DFT results

Crystal; Theory; Remark; Through-plane migration barrier (physisorbed state → TS) [eV]
isolated H₂O molecule on an unsupported h-BN monolayer containing a 13-atom pore (three rings around one B) with one H on each of the 9 rim atoms; RPBE-D3(0) on r2SCAN+rVV10 geometries; "r2SCAN+rVV10 missed its lab check on the few such cases measured; partly strain, at r2SCAN+rVV10's lattice constant; this method shows no barrier at that structure"; -0.001
one He atom on free-standing graphene with a trivacancy; r2SCAN+rVV10; "r2SCAN+rVV10 missed its lab check on the few such cases measured; assumes that the spin changes freely"; 1.38